Compound; Space group; System; Method; Remark; Result
ferroelectric LiNbO3; R3c; Pt on Nb's site; G0W0@r²SCAN + r²SCAN relaxation energies; "spin-orbit coupling matters here, and is left out; less sure for a partly filled d or f shell; the host's gap is unsure; not converged with the cell's size; not checked against measurements"; ε(0/-) − E_v 1.73 eV
aqueous scission of the silicon–nitrogen bond in SiF3-N(CH3)SiH3 (a molecular model for SiCN) by HF in the presence of H3O⁺; -; 3 extra explicit H2O, [preassociated etchant] = 1 M, associative mechanism; ωB97M-V/SMD//B3LYP-D4; "this method missed its lab check; the change with temperature is unreliable; rough, as its top isn't a saddle; ωB97M-V's Si-N barriers are far below those from measured etch rates"; "Gibbs free energy barrier at 80 °C (largest rise from the reactants or any preceding minimum, including off-path minima) 59.8 kJ/mol; per-bond log10 TST rate (rate in s⁻¹) for 1 M preassociated etchant at T = 80 °C 4.0"
Eu-substituted m-phase ZrO2 (P21/c) with a Eu cation fraction of 12.5% and a compensating O-vacancy fraction of 3.12%; -; σ = 0, single SQS configuration, Zr28Eu4O62; DFT-r2SCAN; not checked against measurements; "minimum pseudocubic lattice parameter 5.206 Å; intermediate pseudocubic lattice parameter 5.257 Å; length of the longest pseudocubic cell edge 5.363 Å"
SiH2Cl2 adsorbed on Si-terminated tetragonal WSi2(112) precovered with 14.5 F per nm²; -; 1.24 nm² cell; optB88-vdW//rev-vdW-DF2; "the same calculation in rev-vdW-DF2 missed its lab check on clean surfaces; the surface itself rearranges; the layer rearranges into a lower form than its reference; the layer has a lower arrangement that the search missed; may include a further rebuilding of the surface"; "E_ads (negative if bound) -0.47 eV; adsorption energy difference from the bare surface (positive if weaker) -0.02 eV"
H2O2* on Cl-precovered Mo(110), 8.9 Cl nm⁻²; -; in-plane cell area 1.12 nm²; RPBE//rev-vdW-DF2; "the same calculation in rev-vdW-DF2 missed its lab check on clean surfaces; an adsorbed state may be short-lived; only a state on top of the layer, and a chemisorbed one may have been missed"; E_ads (negative if bound) 0.13 eV
a-Ga-Zn-O (cation ratio Ga:Zn = 2:1); -; "O atom (bonded to 2 Ga and 1 Zn; 3.08 Å from the defect) at an O vacancy holding one H (charge +1; as H on metal; the missing O was bonded to 2 Ga and 1 Zn; nearest metals Ga at 1.9 Å, Zn at 2.0 Å, Ga at 2.5 Å, Ga at 2.5 Å and Zn at 3.5 Å)"; LAK on r²SCAN geometries; "such values missed their lab check; a learned potential made the glass; includes a lasting rearrangement of the glass"; electric quadrupole coupling constant C_Q of the O-17 nucleus 5.24 MHz
0°-aligned (parallel) bilayer of GeI2 on its sliding path from AbC–AbC to AbC–BcA stacking; -; stacking written from the bottom layer up, anion sites capitalized; r²SCAN+rVV10; -; lattice constant set equal to that of the freestanding monolayer 4.221 Å
a-In-Ga-O (cation ratio In:Ga = 2:1); -; "O atom (neighbours Ga at 1.89 Å (which has 6 O), In at 2.23 Å (6 O), In at 2.26 Å (6 O), In at 2.28 Å (4 O); 3.51 Å from the defect) at an O vacancy (charge 0; the missing O was bonded to 2 In and 2 Ga; nearest metals In at 1.7 Å, Ga at 1.7 Å, In at 2.1 Å, Ga at 2.9 Å and Ga at 3.6 Å)"; HSE06 on r²SCAN geometries; "such values missed their lab check; a learned potential made the glass; includes a lasting rearrangement of the glass; the sign means little, as η is near 1"; "electric quadrupole coupling constant C_Q of the O-17 nucleus 1.93 MHz; quadrupolar asymmetry parameter η_Q 0.99"
MgO(100) slab, bare before O was replaced by 2 F at 2.8 per nm²; -; recoil ejection of MgF4 from the surface, kick along the outward normal to the group MgF4 as a whole with ligands that it shared with its neighbours, which has 4 F-Mg bonds to the surface and whose Mg is outermost, 1.41 nm² cell at 0 K; DFT-r2SCAN; -; "⟨d(F-Mg)⟩ to the surface before the kick 1.94 Å; average length of the Mg-F bonds within the group before the kick 1.96 Å; net charge of the group from Bader analysis before the impulse -1.74 e; Bader partial charge on the recoil magnesium atom before it is kicked 1.74 e; mean partial charge from Bader analysis on the magnesium attached to it before momentum transfer 1.70 e"
gas-phase dissociation La(NEtMe)2(OH)⁻ → La(NEtMe)2⁻ + OH; -; -; ωB97M-V//ωB97X-D3(BJ); not checked against measurements; ΔE_diss(0 K) 4.99 eV
pristine wurtzite ZnO(10-10); -; "reaction InMe2* → InMe* + Me* (further dissociation; following InMe3 → InMe2* + Me*; the grafted In is bonded to two O of the surface), A = 1.34 nm² per surface cell"; transition-state theory on RPBE//r²SCAN+rVV10; not checked against measurements; "log10 k (k in s⁻¹) at 100 °C 8.7; log10 k (k in s⁻¹) at 200 °C 9.8; log10 k (k in s⁻¹) at 300 °C 10.5; log10 k (k in s⁻¹) at 400 °C 10.9"
sphalerite-type cadmium telluride; -; Cu substitutional on Cd, charge -1, atom: Cd with 4 Te at 2.82 to 2.86 Å, 4.5 Å from the defect; PBEsol ΔSCF on r²SCAN geometries; such values missed their lab check, which had only other elements; binding-energy shift of the Cd 3d photoemission peak from its position in the defect-free material -0.29 eV
alpha-cristobalite SiO2 (101) surface carrying 4.9 × 10¹⁴ single silanols/cm²; -; "band of the O-H stretch of OH bonded to Si (the lower in wavenumber of 2 such; 2 modes per cell) at the reacting site after the step O-HfCl3* + Me2NNH2 → O-HfCl2(NHNMe2)* + HCl (earlier: HfCl4 binds at O-H and loses Cl as HCl), in-plane cell area of 1.6 nm²"; DFT-PBEsol; "such values missed their lab check in r2SCAN+rVV10; the product may have lower forms"; intensity-weighted centroid of the harmonic frequencies 3639 cm-1
a-In-Zn-O (cation ratio In:Zn = 1:3); -; "O atom (bonded to 2 In and 2 Zn; 3.39 Å from the defect) at an O vacancy (charge 0; the missing O was bonded to 2 In and 2 Zn; nearest metals In at 1.5 Å, In at 2.0 Å, Zn at 2.5 Å, Zn at 2.9 Å and Zn at 3.0 Å)"; DFT-r2SCAN; "such values missed their lab check; a learned potential made the glass; includes a lasting rearrangement of the glass"; "electric quadrupole coupling constant C_Q of the O-17 nucleus 4.38 MHz; quadrupolar asymmetry parameter η_Q 0.27"
complex of one nitrogen vacancy and 2 fluorine atoms near the interface of Si3N4 on the polar surfaces of GaN; -; N-face (000-1) GaN/a-Si3N4 interface 2, 1.4 Å into the Si3N4; TASK; "one site in one model; the same calculation in HSE06 missed its lab check"; +1/-1 trap level above the GaN valence band edge 2.07 eV
ZB indium phosphide; -; Bi substitutional on In, energetically preferred configuration in each charge state; DFT-r2SCAN; -; "relaxation volume ΔV_rel of the 0 charge state 15.4 Å³; dE_f/dε for biaxial strain in the (001) plane, tension positive, q = 0 -59 meV/%; strain coefficient of the formation energy for uniaxial stress along [110], tension positive, charge state q = 0 -30 meV/%"
SiI2OCH(CH3)2* dissociation to SiIOCH(CH3)2* and I* on C54-phase TiSi2(131) with mixed Si/Ti termination (indexed with a < b < c); -; -; r²SCAN+rVV10//rev-vdW-DF2; not checked against measurements; energy of reaction with all species adsorbed separately -1.31 eV
amorphous In-Zn oxide (In:Zn = 5:1); -; "O atom (bonded to 4 In; 2.64 Å from the defect) at interstitial H (charge -1; as H on metal; nearest metals In at 1.8 Å, In at 2.3 Å, In at 2.5 Å, In at 3.1 Å and In at 3.1 Å)"; HSE06 on r²SCAN geometries; "such values missed their lab check; a learned potential made the glass; usually not the lowest form at this charge; includes a lasting rearrangement of the glass; the sign means little, as η is near 1"; electric quadrupole coupling constant C_Q of the O-17 nucleus 1.31 MHz
TiAl3; I4/mmm; dissolved Cd, rich limits set by the pure elements or spontaneous vacancies, ignoring other compounds; RPBE on r²SCAN geometries; "the same calculation in r2SCAN missed its lab check; this route is in doubt"; "activation energy for Al-vacancy-mediated diffusion at equilibrium under Ti-rich conditions, referenced to the most stable site 2.45 eV; Al-rich equilibrium activation enthalpy of diffusion via V_Al, with its most stable site as the zero of energy 2.97 eV"
wurtzite gallium nitride; -; Fe substitutional on Ga adjacent to an O substitutional on N, charge 0, spin 2, about Cs symmetry, nucleus: Ga with 4 N at 1.91 to 1.96 Å, 3.2 Å from the atom with the most spin, mean of 2 alike; DFT-HSE06; the isotropic part lacks core polarization; "smallest-magnitude principal value of the ⁶⁹Ga hyperfine tensor 7.21 MHz; intermediate-magnitude principal value of the ⁶⁹Ga hyperfine tensor 8.00 MHz; principal value of A(⁶⁹Ga) with the greatest magnitude 9.66 MHz"
m-zirconia; -; La substitutional on Zr adjacent to a Nb substitutional on Zr, charge -1, spin 1/2, about C1 symmetry, nucleus: Zr with 7 O at 2.06 to 2.27 Å, 3.4 Å from the atom with the most spin; DFT-HSE06; "hardly checked against measurements for such a metal; the isotropic part is numerically unsure by about 3 MHz; the isotropic part lacks core polarization"; "A(⁹¹Zr) principal value (smallest in magnitude) -9.77 MHz; zirconium-91 principal hyperfine coupling (intermediate in magnitude) -10.8 MHz; A(⁹¹Zr) principal value (largest in magnitude) -11.8 MHz"
adsorbate-free InAs(110); -; etch step PF3(g) → F (on 1 In) + PF2 (on 1 As) (PF3 breaking its P-F bond), simulation cell of 1.57 nm²; r²SCAN+rVV10; "the saddle may be that of another motion; charges from the smooth valence density"; "Bader charge Q_B (reacting In, TS) 1.06 e; Bader charge Q_B (reacting P, TS) 1.75 e; Bader charge Q_B (reacting F, TS) -0.76 e"
amorphous multicomponent oxide with In, Ga and Zn cations in a mole ratio of 2:1:3; -; "O atom (bonded to 1 In, 1 Ga and 2 Zn; 2.88 Å from the defect) at an O vacancy holding one H (charge +1; as H on metal; the missing O was bonded to 2 In and 1 Ga; nearest metals In at 2.1 Å, In at 2.3 Å, Ga at 2.7 Å, Zn at 3.0 Å and Ga at 3.2 Å)"; DFT-r2SCAN; "not checked against measurements; a learned potential made the glass; includes a lasting rearrangement of the glass; without the cell's charged background, about 0.2 eV higher per unit of positive charge; with the core hole its sign may differ"; "initial-state O 1s core-level binding energy shift relative to the O average in the defect-free film 0.50 eV; initial-state contribution to the O 1s binding energy shift, referenced to the same atom with no defect present 0.39 eV"
interstitial O near the amorphous-SiO2-on-amorphous-InGaZnO4 interface (model 2); -; 4.0 Å into the amorphous InGaZnO4 from interface 2, bonded to 2 In + 1 Zn at charge +2, bonded to 2 In + 1 Zn at charge -2, Fermi level at the VBM of amorphous InGaZnO4, against O2 molecules; HISS; "one site in one model; the defect moves or rebonds away from this site; not converged with the cell's size; not checked against measurements"; formation energy (q = -2) 5.27 eV
cubic boron arsenide; F-43m; Bi substitutional on B, energetically preferred configuration in each charge state; DD-r²SCAN; not checked against measurements; "relaxation volume in charge state +1 with the Fermi level at the valence band maximum 29.2 Å³; relaxation volume ΔV_rel of the +1 charge state, Fermi energy at the conduction band edge 28.1 Å³; dE_f/dε_∥ ((001) biaxial strain, tension positive, charge state +1, E_F = E_VBM) -406 meV/%; dE^f/dε under [110] uniaxial tension, charge state +1, E_F = E_V -200 meV/%"
CH3CHI adsorbed on Rh(111) precovered with 1.9 (EtCp) per nm²; -; 1.57 nm² cell; rev-vdW-DF2; -; "minimum adsorbate–surface C–Rh distance 2.01 Å; minimum adsorbate–surface I–Rh distance 2.70 Å; length of the longest C-H bond within the adsorbed species 1.11 Å; length of the C–C bond in the adsorbed state 1.51 Å; d_C–I of the adsorbed species 2.30 Å"
amorphous multicomponent oxide with In, Ga and Zn cations in a mole ratio of 10:1:1; -; O atom (bonded to 4 In at 2.13 to 2.30 Å), quenched sample no. 5, free of defects; r²SCAN with semicore states; "such values missed their lab check; a learned potential made the glass"; electric quadrupole coupling constant C_Q of the O-17 nucleus -2.29 MHz
monoclinic hafnium oxide; P21/c; P in an interstitial position, +3 charge state, 1 × 10²⁰ defects per cm³, at 300 K within the relaxation time approximation, excluding scattering by free carriers; r²SCAN + T-matrix and Boltzmann transport; "this method missed its lab check on dopants that give free carriers; the defect's scattering is probably a little low; the host's anharmonic force constants fit less well than usual"; "frequency below which phonons carry 50% of the heat 2.0 THz; phonon mean free path Λ corresponding to a normalized cumulative thermal conductivity of 50% 42 nm"
ZnTe (zinc telluride); F-43m; shear plane (111), shear direction [11-2], remaining stresses zero; DFT-r2SCAN; -; lowest Christoffel eigenvalue ρv² over all propagation directions at 52.5% shear strain 2.1 GPa
MoOCl4 adsorbed on Si-terminated tetragonal MoSi2(112) precovered with 5.6 I per nm²; -; 1.24 nm² cell; r²SCAN+rVV10//rev-vdW-DF2; "the same calculation in rev-vdW-DF2 missed its lab check on clean surfaces; the surface itself rearranges; the layer rearranges into a higher form than its reference, and a lower one may exist; the search may have missed a lower arrangement of the layer"; E_ads (negative if bound) -1.93 eV
α-alumina; -; C substitutional on Al adjacent to a C substitutional on Al, charge +4, Ci symmetry, local vibrational mode: the 2nd highest of 6, shared by the defect's C and C; PBEsol at r²SCAN's lattice; its lab check passed, but had no case like this; harmonic frequency ω 1479 cm-1
single Ni_ad on Si(111) with all top-layer Si atoms singly F-terminated; -; -; transition-state theory on r²SCAN+rVV10; "this method missed its lab check on barriers; it lies within the top layers, so is no ordinary adatom; the saddle lies beneath the surface; an idealized termination"; "hopping rate per path in the easiest direction at 25 °C 4.6e+08 s⁻¹; hopping rate per path in the easiest direction at 100 °C 2.9e+09 s⁻¹; hopping rate per path in the easiest direction at 250 °C 2.5e+10 s⁻¹; hopping rate per path in the easiest direction at 400 °C 8.1e+10 s⁻¹"